DFT results

## V2N in Pnma, No. 62
r²SCAN results
K_0: 267 GPa

## KNaPdC2 in P21/m, No. 11
r²SCAN results
formation energy per atom: -0.04 eV per atom

## Fe2OCl2 in I4/mmm
r2SCAN+U results
formation energy per atom: -1.24 eV per atom

## CaC2 in I4/mmm, No. 139
r2SCAN+rVV10 results
theoretical density: 2.26 g/cm3
formation energy ΔE_cp relative to the most competing phases: 109 meV atom⁻¹
cohesive energy per atom: 6.02 eV per atom
measured: density 2.22 g/cm³ (C11 tetragonal)

## BeCO3 in Pma2, No. 28
HSE results
calculated band gap: 7.87 eV

## MnOF2 in P6/mmm, No. 191
r2SCAN+U results
largest local moment: 2.86 Bohr magnetons
saturation magnetization: 0.61 T
Fermi-level spin polarization magnitude: 100 %
energy advantage of parallel spin alignment over the best alternative arrangement: 47 meV per magnetic atom

## Ba2TaRhSe6 in P-3m1, No. 164, start: r²SCAN
G₀W₀@r2SCAN results
smallest direct energy gap from single-shot GW with r²SCAN orbitals and eigenvalues: 1.19 eV
energy difference between the lowest direct and fundamental quasiparticle gaps (G₀W₀, r²SCAN starting point): 0.00 eV

## Li2RuSbO6 in R-3, No. 148
r²SCAN results
largest local moment: 1.45 Bohr magnetons
saturation magnetization: 0.00 T
energy advantage of parallel spin alignment over the best alternative arrangement: -133 meV per magnetic atom

## Rb2CeCl6 in P-3m1, No. 164
HSE results
calculated band gap: 3.14 eV

## Si2O3(SO4) in I-4c2, No. 120
HSE results
calculated band gap: 7.29 eV

## RbClO4 in C2/m, No. 12
r²SCAN results
theoretical density: 3.16 g/cm3
formation energy ΔE_cp relative to the most competing phases: 46 meV atom⁻¹
cohesive energy per atom: 2.92 eV per atom
measured: RbClO4 (Pnma): density 3.01 g/cm³

## EuBrCl in Pnma, No. 62
HSE results
bandgap calculated with the HSE06 hybrid functional: 3.25 eV

## Ta8Ir in R-3, No. 148
r²SCAN results
theoretical density: 17.34 g/cm3
cohesive energy per atom: 8.07 eV per atom
D(E_F): 0.81 per eV per atom

## Mn3GaC in Pm-3m
r²SCAN results
largest local moment: 3.07 Bohr magnetons
saturation magnetization: 0.00 T
Fermi-level spin polarization magnitude: 0.0 %
energy advantage of parallel spin alignment over the best alternative arrangement: -16 meV per magnetic atom
measured: ordered moment 1.8 μB (cubic, for Mn, 4.2 K), saturation moment per atom 0.852 μB (cubic perovskite, ferromagnetic cubic phase)

## LiVCl3 in P-3m1
GGA-PBE results
magnetic moment per atom: 0.00 Bohr magnetons per atom

## Li4SnO4 in P-43m, No. 215
r2SCANh results
calculated band gap: 4.39 eV